Computed values

Crystal  Case  Method  Remark  Net s spin on the atom (in its PAW sphere) [electrons]  Net p spin on the atom (in its PAW sphere) [electrons]  Net d spin on the atom (in its PAW sphere) [electrons]
a-InGaZnO4 cooled at a rate of 3 × 10¹² K/s  Ga atom (neighbours O at 1.79, 1.85, 1.89 and 1.92 Å; nearest metal Zn at 2.82 Å; 4.07 Å from the defect) at an O vacancy holding one H (charge 0; as H on metal; the missing O was bonded to 1 In, 1 Ga and 1 Zn; nearest metals Zn at 1.7 Å, In at 2.0 Å, Ga at 2.4 Å, Ga at 3.4 Å and Ga at 3.6 Å)  HSE06 on r2SCAN geometries  a learned potential made the glass; this form is never the stable one in HSE06  0.002  0.002  0.001
amorphous In-Ga-Zn oxide (In:Ga:Zn = 1:2:1)  In atom (neighbours O at 2.09, 2.18, 2.20, 2.22 and 2.23 Å; nearest metal Ga at 3.26 Å; 2.3 Å from the defect) at an O vacancy (charge +1; the missing O was bonded to 2 In and 1 Ga; nearest metals Ga at 1.9 Å, In at 2.2 Å, In at 2.3 Å, Zn at 2.9 Å and In at 3.7 Å)  LAK on r2SCAN geometries  a learned potential made the glass; this form is never the stable one in HSE06  0.005  0.004  0.005